{"formula": "diamond cubic elemental silicon", "sg": "Fd-3m", "case": "Sc interstitial defect (Sc_i), charge +2, spin 1/2, about C3v symmetry, nucleus: Si with 4 Si at 2.35 to 2.47 Å and 1 Sc at 2.77 Å, 2.77 Å from the atom with the most spin, mean of 3 alike", "xc": "r2SCAN on HSE06 geometries", "Voronoi spin population of the atom [electrons]": 0.025}
{"formula": "monoclinic hafnium dioxide", "sg": "P2_1/c", "case": "F–F complex (F_i–F_O), charge +1, spin 1/2, on the O site with 3 Hf at a mean 2.08 Å, about C1 symmetry, nucleus: F with 1 O at 2.13 Å, 3 Hf at 2.22 to 2.47 Å and 1 F at 2.29 Å, part of the defect, 2.13 Å from the atom with the most spin", "xc": "hybrid DFT (HSE06)", "remark": "a lower, rearranged state exists", "Voronoi spin population of the atom [electrons]": 0.076, "s contribution to the site's PAW-sphere spin magnetisation [electrons]": 0.004, "p contribution to the site's PAW-sphere spin magnetisation [electrons]": 0.070}
{"formula": "4H-SiC", "sg": "P63mc", "case": "interstitial F next to interstitial O, 4H polytype, charge 0, spin 1/2, about Cs symmetry, nucleus: Si with 1 O at 1.76 Å and 4 C at 1.83 to 2.22 Å, 2.22 Å from the atom with the most spin", "xc": "hybrid DFT (HSE06)", "remark": "this charge is never the stable one", "Voronoi spin population of the atom [electrons]": 0.022, "s contribution to the site's PAW-sphere spin magnetisation [electrons]": -0.003, "p contribution to the site's PAW-sphere spin magnetisation [electrons]": -0.005, "d-projected spin magnetization within the atom's PAW sphere [electrons]": 0.016}
{"formula": "β-Si3N4", "sg": "P63/m", "case": "S on N's site, charge -2, spin 1/2, on the N site with 3 Si at a mean 1.74 Å, about C1 symmetry, nucleus: Si with 4 N at 1.69 to 1.75 Å, 5.46 Å from the atom with the most spin", "xc": "hybrid DFT (HSE06)", "remark": "this charge is never the stable one", "Voronoi spin population of the atom [electrons]": 0.005, "s contribution to the site's PAW-sphere spin magnetisation [electrons]": 0.002, "p contribution to the site's PAW-sphere spin magnetisation [electrons]": 0.002}
{"formula": "low quartz (silicon(IV) oxide)", "case": "substitutional Cu impurity at the Si site (CuSi), charge 0, spin 3/2, about C2 symmetry, nucleus: Si with 4 O at 1.61 to 1.63 Å, 3.11 Å from the atom with the most spin, mean of 2 alike, the higher in isotropic coupling's size of 2 such", "xc": "DD-PBE0 on HSE06 geometries", "Voronoi spin population of the atom [electrons]": 0.003}
{"formula": "sinoite (disilicon dinitride oxide)", "case": "substitutional P impurity at the Si site (PSi), charge -2, spin 1/2, about C1 symmetry, nucleus: P with 1 O at 1.63 Å and 1 N at 1.76 Å, part of the defect and with the most spin", "xc": "hybrid DFT (HSE06)", "remark": "this charge is never the stable one", "Voronoi spin population of the atom [electrons]": 0.658, "s contribution to the site's PAW-sphere spin magnetisation [electrons]": 0.020, "p contribution to the site's PAW-sphere spin magnetisation [electrons]": 0.398, "d-projected spin magnetization within the atom's PAW sphere [electrons]": 0.009}